Calculated properties

As2 Fr4 Zn1 (space group R-3m, No. 166), on the lattice of Fr4ZnP2 by DFT (PBEsol) -> theoretical band gap 0.31 eV
Al5 In1 P6 (space group C222, No. 21) by hybrid DFT (HSE06) -> enthalpy of formation -0.66 eV atom⁻¹
Br6 Cs2 Hf1 (space group P-3m1, No. 164) by DFT (r2SCAN) -> relative total energy (Fm-3m phase taken as zero) 18.94 meV per atom
BaAg2Ga3 (space group P6/mmm), on the lattice of BaAg2Sn3 by DFT (PBEsol) -> DOS within ~0.2 eV of E_F 0.516 states/eV per atom, Drude ħω_p (rms average over x, y and z) 5.686 eV, unscreened plasma energy in the basal plane 5.388 eV, bare c-axis plasma frequency ω_p,c 6.240 eV, direction-averaged ρλ 12.52 10⁻¹⁶ Ω m², (ρλ)_ab 13.63 10⁻¹⁶ Ω m²
B1 In3 N4 (space group P-43m, No. 215) by GFN1-xTB (tight binding) -> Voigt–Reuss–Hill shear modulus 42.63 GPa, polycrystalline Young's modulus (Hill) 113.0 GPa, elastic stiffness coefficient c11 154.8 GPa, elastic stiffness coefficient c12 83.78 GPa, elastic stiffness coefficient c44 48.14 GPa, Poisson's ratio ν_H in the Hill approximation 0.325
Cl1 H3 Sn1 (space group Cmc2_1, No. 36), at 4 GPa by HSE06+D3 -> volume per atom 14.6 Å^3/atom
Hf1 In1 Ti1 (space group P4/nmm, No. 129) by rev-vdW-DF2 -> volume per atom 21.4 Å^3/atom
Ba1 Cu1 Ga3 (space group I4mm, No. 107) by PBEsol+D3 (remark: doubtful: it includes the strain energy of another functional's geometry) -> enthalpy of formation -0.38 eV atom⁻¹
Rh2Co4AlGa5 (space group I4/mmm) by hybrid DFT (HSE06) -> theoretical band gap 0.00 eV
Ba2 In1 O6 P1 (space group Fm-3m, No. 225) by LAK -> enthalpy of formation -2.47 eV atom⁻¹
Au1 Cu1 Ta1 Zn1 (space group F-43m, No. 216), on the lattice of HfAuCuZn by DFT (PBEsol) -> theoretical band gap 0.00 eV
WPd3 (space group I4/mmm), -1% uniaxial strain along [110] by hybrid DFT (HSE06) -> lowest zone-centre optic mode frequency (negative when imaginary) 118.0 1/cm